r2SCAN gives orthorhombic Co3Al2B2 [Cmmm] a DOS within ~0.2 eV of EF of 0.608 states/eV per atom. r2SCAN predicts that the (110) facet of tetragonal Ta3Ni2 [I4/mmm] (thickness t = 8.9 Å) has a DOS within ~0.2 eV of EF of 1.028 states/eV per atom. HSEsol gives the (110) facet of cubic MoAl [Fd-3m] (thickness t = 4.4 Å) a DOS within ~0.2 eV of EF of 0.816 states/eV per atom. HSE03+SOC predicts that tetragonal LaY4Al5 [P4/mmm] has a DOS within ~0.2 eV of EF of 0.317 states/eV per atom. PBEsol gives the (11-20) facet of trigonal Co4NiCu [P3m1] (thickness t = 6.1 Å) a DOS within ~0.2 eV of EF of 1.113 states/eV per atom, a spin polarization near the Fermi level of -76.38 % and a highest spin moment of any atom of 1.925 μ_B. r²SCAN+SOC gives the (101) facet of tetragonal PtPd2Al [I4/mcm] (thickness t = 8.9 Å) a DOS within ~0.2 eV of EF of 0.570 states/eV per atom. MGGAC predicts that Sc3IrGa2Al3 [P-62m] has a DOS within ~0.2 eV of EF of 0.312 states/eV per atom. mBEEF gives a (001) slab of La3Y2Au3 (~11 Å thick, indexed on the ordered crystal's axes) a DOS within ~0.2 eV of EF of 1.324 states/eV per atom.